Task: estimate the r2SCAN result for RuSi₂ (Cmce, no. 64).
Answer: volume 13.9 Å³/atom

Q: What does r2SCAN give for Ba8TiW16O51(TeO3)7 (Cm)?
A: The density is 6.59 g/cm³, the energy above competing phases is 7 meV/atom and the cohesive energy is 5.90 eV/atom.

Q: What does HSE06 give for La₈V₇WO₃₂ (P1, no. 1) (remark: the magnetic order is undecided)?
A: The net moment is 0.02 μB/atom.

Q: What does r2SCAN give for elpasolite Cs₂LiLuCl₆(110)?
A: The surface energy is 0.22 J/m2.

Task: estimate the r2SCAN result for Sc₃Sn(101̄3) (P6₃/mmc, no. 194).
Answer: work function 3.42 eV

Q: What does r2SCAN give for La2IrZn3 (Cm)?
A: The energy of formation is -0.51 eV/atom.

Q: What does r²SCAN+rVV10 give for KPbBi (Imm2, no. 44)?
A: The net moment is 0.00 μB/atom.

Q: What does r2SCAN give for Mn7ZnN2 (P4/mmm)?
A: The energy of formation is -0.36 eV/atom.

Q: What does r²SCAN+D4 give for Hf₃Te₂ (I4/mmm, no. 139)?
A: The energy of formation is -0.70 eV/atom.

Task: estimate the HSE06+D3 result for SrZnOTe (P6₃mc, no. 186).
Answer: volume 22.4 Å³/atom

Task: estimate the r2SCAN result for a neutral O vacancy in ScIrO4 (P21/c).
Answer: change of the net moment by a vacancy 1.95 μB

Task: estimate the r2SCAN result for IrIn(313̄) (C2/m, no. 12).
Answer: surface energy 1.39 J/m2

Task: estimate the a hydrogen-like model (on r²SCAN's band mass) result for interstitial Ag (Agᵢ) in AgHg₂AlS₄ (I4̄2m, no. 121) (remark: a hydrogen-like estimate).
Answer: defect's donor level, below the conduction-band bottom 0.01 eV and defect's deepest level, from the nearer band edge 0.01 eV

Q: What does r2SCAN give for the H interstitial (Hᵢ) in Ca₂ZnGa₃ (Cm, no. 8)?
A: The binding energy of one added H atom is 0.01 eV, the volume that one added H atom takes up is 3.2 Å³ and the change of the cell's net moment with one H atom added is 0.00 μB.

Q: What does r2SCAN give for MgCu2-type BaPt₂(100)?
A: The work function is 2.84 eV.

Task: estimate the r²SCAN+U result for a neutral vacancy on the O sublattice (V_O) in CrSnSbO₆ (P4₂nm, no. 102).
Answer: change of the net moment by a vacancy 0.00 μB

Task: estimate the HSE06 result for RbScSnO4 (Pm).
Answer: calculated least direct gap 4.69 eV

Q: What does r2SCAN give for Zr₅In₃ (P6₃/mcm, no. 193)?
A: The density is 7.21 g/cm³, the energy above competing phases is 39 meV/atom, the cohesive energy is 4.79 eV/atom and the states at Fermi level is 0.92 per eV per atom.

Task: estimate the r2SCAN result for the (110) surface of Pd3Te2 (Cmcm).
Answer: adsorption energy of H by r2SCAN -0.18 eV, adsorption energy of CO by r2SCAN -0.94 eV and adsorption energy of H less that of CO by r2SCAN 0.76 eV

Q: What does r2SCAN give for CoGaSn (F-43m)?
A: The shear modulus is 47 GPa and the Young's modulus is 124 GPa.

Task: estimate the r2SCAN result for Pt₄Cu₃Si(114) (I4/mmm, no. 139) (remark: on (114), next to Pt).
Answer: barrier to splitting adsorbed H2S in r2SCAN 0.09 eV and transition-state energy for splitting H2S in r2SCAN -0.7 eV

Task: estimate the r²SCAN+rVV10 result for InSn2Sb (I-42d).
Answer: share of the equilibrium shape on {001} 3.6 %

Q: What does r²SCANh give for Be₁₆TeSe₇S₈ (I4̄2m, no. 121)?
A: The net moment is 0.00 μB/atom.

Q: What does HSE06 give for Er2OS2 (P21/c) (remark: 4f levels left out)?
A: The calculated least direct gap is 3.73 eV and the calculated band gap with spin-orbit coupling is 3.61 eV.